DFT results

According to LDA, Ga₃AlN₂AsP (#8) (under biaxial strain of +0.75% in the (010) plane) has a D(E) averaged from about 0.2 eV below to about 0.2 eV above EF of 0.098 states/eV per atom, a total energy per atom referenced to zero strain of 1.036 meV/atom and an average of the two in-plane principal stresses (tension taken as positive) of 1.472 GPa.
According to GGA-PBE, WMoSi₄ (#12) has a D(E) averaged from about 0.2 eV below to about 0.2 eV above EF of 0.085 states/eV per atom.